Computed values

Calculations on ordered LaLuTeSe0.5S0.5 (space group P2/m) with DFT (r2SCAN) yield a bulk modulus K of 69 GPa. Calculations on Ag2Sn3SiAs6 (space group P1) with PET-MAD-S 1.6 (machine-learned potential) yield a bulk modulus K of 55 GPa.